DFT results

a-In-Ga-O (cation ratio In:Ga = 1:5), Ga atom (bonded to 4 O; 2.64 Å from the defect) at an O vacancy holding one H (charge -1; as H on metal; the missing O was bonded to 3 Ga; nearest metals Ga at 1.8 Å, Ga at 1.8 Å, Ga at 2.0 Å, Ga at 3.3 Å and Ga at 3.6 Å) by r²SCAN (remark: not checked against measurements; a learned potential made the glass; metals trap two of the electrons, and in HSE06 such forms are almost never as stable as charge +1; without the cell's charged background, about 0.2 eV higher per unit of positive charge; with the core hole its sign may differ) → initial-state contribution to the Ga 1s binding energy shift from the average over Ga atoms in the defect-free film -0.35 eV, change in the atom's initial-state Ga 1s binding energy on introducing the defect 0.12 eV
non-crystalline In2O3, O atom (bonded to 4 In; 3.88 Å from the defect) at interstitial H (charge -1; as a hydroxyl; nearest metals In at 2.6 Å, In at 2.7 Å, In at 2.7 Å, In at 2.9 Å and In at 3.5 Å) by LAK on r2SCAN geometries (remark: such values missed their lab check; a learned potential made the glass; it may ionize in a larger cell; metals trap two of the electrons, and in HSE06 such forms are almost never as stable as charge +1; includes a lasting rearrangement of the glass) → C_Q(¹⁷O) -1.52 MHz
surface step ZrBr2* + H* → ZrBr* + HBr* on the Al-terminated (110) surface of D0_23 ZrAl3 by harmonic transition-state theory on r2SCAN+rVV10//rev-vdW-DF2 (remark: the same calculation in rev-vdW-DF2 missed its lab check on barriers) → log10 of the site-normalized forward rate constant in s⁻¹ at unit coverages, 200 °C -10.0, log10 of the site-normalized forward rate constant in s⁻¹ at unit coverages, 300 °C -5.9, log10 of the site-normalized forward rate constant in s⁻¹ at unit coverages, 400 °C -3.0, log10 kb (s⁻¹ per site, unit coverages) at 300 °C 12.3
CuInP2S6-type monolayer of CuBiP2Se6, in a form with the mobile ion in the middle plane, moved towards the phosphorus, on the polar form's lattice by r²SCAN (remark: not checked against measurements) → total-energy difference E_tot − E_tot(polar) 129.29 meV per 10-atom cell
sapphire (Al2O3), Ag(i) center, net spin 2 μB at charge +3 and 1 μB at charge +2 by HSE06 (remark: the same atoms are lower as another defect; such barriers missed their lab check, and real ones can be far lower) → classical hole capture barrier at charge +2 from the configuration coordinate diagram 0.00 eV, Marcus barrier for valence-band hole capture by the +2 charge state 0.00 eV
anatase TiO2 (space group I41/amd), N on O's site next to N on O's site, charge +1, spin 1/2, about Cs symmetry, nucleus: Ti with 4 O at 1.88 to 1.93 Å and 2 N at 1.93 to 2.09 Å, 2.09 Å from the atom with the most spin by PBEsol on HSE06 geometries (remark: not checked against measurements; this charge is never the stable one) → nuclear quadrupole coupling constant CQ of ⁴⁷Ti 36.8 MHz
HCHO* → HCO* + H* on Rh(111) already carrying 3.0 × 10¹⁴ CH2CHCH2/cm², 1.01 nm² cell by optB88-vdW//rev-vdW-DF2 (remark: the same calculation in rev-vdW-DF2 missed its lab check on clean surfaces' barriers; any barrier to entering the layer is left out) → transition-state energy referenced to the vapour-phase reactant -0.93 eV
clean (010) facet of β-Ga2O3, ligand transfer O* + TiF4 → O-TiF3* + F*, which hands F to a top Ga atom (originally bonded to 3 O), 1.37 nm² cell by RPBE//r2SCAN+rVV10 (remark: not checked against measurements; a higher saddle may lie on the way; the saddle may be that of another motion; the surface is metastable, as it has a lower form) → intrinsic activation energy (relative to the adsorbed reactant) 0.00 eV, ETS relative to the separated reactants -1.32 eV, activation energy of the reverse reaction 0.17 eV
low-cristobalite SiO2(101) (single-silanol coverage: 4.9 nm⁻²), band of the O-H stretch of weakly hydrogen-bonded OH bonded to Si (the lower in wavenumber of 2 such; one mode per cell) at the reacting site after the step Hf-O-H* + AlMe3 → Hf-O-AlMe2* + CH4 (earlier: HfCl4 binds at O-H and loses Cl as HCl, then H2O replaces the grafted group's Cl with OH, releasing HCl (three times)), 1.6 nm² cell by PBEsol (remark: the product may have lower forms) → bond length averaged over the stretching bonds 0.983 Å
the reaction CO* → C* + O* on Si-terminated Mo3Si(110) precovered with 3.0 CO per nm², 1.35 nm² cell by rev-vdW-DF2 → length of the breaking C-O bond in the transition state 1.86 Å, imaginary frequency of the transition state (magnitude, rigid slab) 409 cm-1, net Bader charge of the adsorbate at the transition state -2.21 e, ZPE(TS) − ZPE(reactant state) -0.07 eV
a-InGaZnO (In:Ga:Zn = 1:3:6), O atom (bonded to 1 In and 3 Zn at 1.92 to 2.14 Å), defect-free, quenched sample 7 by r2SCAN with semicore states (remark: such values missed their lab check; a learned potential made the glass) → C_Q(¹⁷O) 3.27 MHz
1L-NbOI2 (NbOI2-type), at +4% biaxial strain, in a form with the cell's two metals shifted opposite ways, on the polar form's lattice by PBEsol (remark: not checked against measurements) → energy difference ΔE (this structure minus the polar one) 11.51 meV per 8-atom cell
a-Ga-Zn-O (cation ratio Ga:Zn = 1:2), O atom (bonded to 3 Ga; 2.47 Å from the defect) at an O vacancy with one H 3.8 Å away (charge -1; as H on metal; the missing O was bonded to 2 Ga and 1 Zn; the metals nearest to the vacant site are Zn at 1.7 Å, Ga at 1.8 Å, Zn at 2.1 Å, Zn at 2.4 Å and Zn at 2.8 Å) by HSE06 on r2SCAN geometries (remark: such values missed their lab check; a learned potential made the glass; metals trap two of the electrons, and in HSE06 such forms are almost never as stable as charge +1) → C_Q(¹⁷O) 6.37 MHz
nitrogen ad-atom on a free-standing MoSi2N4 sheet one layer thick by rev-vdW-DF2 (remark: not checked against measurements) → binding energy of the free neutral atom to the sheet (positive if bound) 0.46 eV
abstraction reaction SiCl(CH3)3 + F → SiCl(CH2)(CH3)2 + HF in the gas phase by ωB97X-D3(BJ) → entropy change of the reaction at 298 K and 1 bar 33.0 J/(mol K), zero-point vibrational energy contribution to the heat of reaction -11.4 kJ/mol
Si-terminated PtSi(011) with subsurface interstitial F, axes b < a < c, 1.3 F atoms/nm², most stable site 2.37 to 4.73 Å deep by RPBE on rescaled rev-vdW-DF2 geometries (remark: the same calculation in rev-vdW-DF2 missed its lab check on pure metals) → absorption energy E_abs of F referenced to HF(g) − 1/2 H2(g) (negative when exothermic) 2.37 eV, ΔE relative to on-surface F 4.02 eV
NbN (space group P-6m2), C migration by the interstitial mechanism, at rest C takes a site of N and pushes that atom out by r2SCAN+rVV10 on rescaled r2SCAN geometries (remark: not checked against measurements) → migration barrier for 3D diffusion without ZPE correction 2.86 eV, migration energy Em for three-dimensional diffusion including r2SCAN ZPE 2.82 eV
hafnon (HfSiO4), Cu(Hf) center, charge 0, spin 3/2, about Cs symmetry, nucleus: O with 1 Si at 1.62 Å, 1 Cu at 2.18 Å and 1 Hf at 2.21 Å, 2.18 Å from the atom with the most spin, mean of 2 alike by PBEsol on HSE06 geometries (remark: a lower, rearranged state exists; the ground state is unsure) → Fermi contact hyperfine coupling a_iso of ¹⁷O -17.3 MHz, anisotropic ¹⁷O hyperfine coupling constant b (A∥ = a + 2b) -4.14 MHz, nuclear quadrupole coupling constant of ¹⁷O 3.56 MHz, ∫(ρ↑ − ρ↓) dV over the atom's Voronoi cell 0.099 electrons
gas-phase proton-transfer reaction B(CH3)2(NH2) + NH3 → B(CH3)(NH2)2 + CH4 by ωB97M-V//ωB97X-D3(BJ) → H(products) − H(reactants) at 298 K -89.8 kJ/mol, reaction free energy ΔG at 100 °C and 1 bar -86.4 kJ/mol, reaction free energy ΔG at 200 °C and 1 bar -85.6 kJ/mol, reaction free energy ΔG at 300 °C and 1 bar -84.7 kJ/mol, reaction free energy ΔG at 400 °C and 1 bar -83.9 kJ/mol
amorphous Ga-Zn oxide (Ga:Zn = 2:1), Ga atom (bonded to 4 O at 1.81 to 1.91 Å) (the higher in coupling of 2 such), defect-free, quenched sample 7 by LAK on r2SCAN geometries (remark: such values missed their lab check; a learned potential made the glass) → ⁷¹Ga C_Q 15.2 MHz
m-HfO2, Li(i)-Ca(Hf) associate, charge 0, spin 1/2, about C1 symmetry, nucleus: Hf with 7 O at 2.04 to 2.24 Å, 3.43 Å from the atom with the most spin by HSE06 (remark: this charge is never the stable one; the isotropic part lacks core polarization) → A_iso(¹⁷⁷Hf) -9.04 MHz, ¹⁷⁷Hf dipolar HFC A_dip (A∥ = A_iso + 2A_dip) 0.38 MHz
Al(N(CH3)2)2F adsorbed on the Al-terminated Ni2Al3(10-11) surface by RPBE//rev-vdW-DF2 (remark: the same calculation in rev-vdW-DF2 missed its lab check) → adsorption energy, with more negative values meaning stronger binding -1.93 eV, formation energy (reference states: Al(s), CH4(g), NH3(g), HF(g), H2(g)) 1.05 eV
ZrC (space group Fm-3m), dissolved Re, rich limits set by the pure elements or spontaneous vacancies, ignoring other compounds by r²SCAN (remark: this method missed its lab check; this route is in doubt) → activation energy for Zr-vacancy-mediated diffusion at equilibrium under Zr-rich conditions, referenced to the most stable site 11.26 eV, equilibrium activation energy Q for diffusion via Zr vacancies in the C-rich limit, measured from its lowest-energy site 10.11 eV
4H-SiC, Pd(Si) center, 4H polytype, charge -2, spin 1, on the hexagonal site of Si, about C3v symmetry, nucleus: C with 3 Si at 1.81 to 1.83 Å and 1 Pd at 2.09 Å, 2.09 Å from the atom with the most spin, mean of 3 alike by HSE06 (remark: the ground state is unsure) → isotropic ¹³C hyperfine coupling constant 18.7 MHz, dipolar ¹³C hyperfine coupling constant T (A∥ = a_iso + 2T) 10.0 MHz, ∫(ρ↑ − ρ↓) dV over the atom's Voronoi cell 0.235 electrons, net s-electron spin within the atom's projector augmented-wave sphere 0.009 electrons, integrated p spin density inside the atomic PAW sphere 0.119 electrons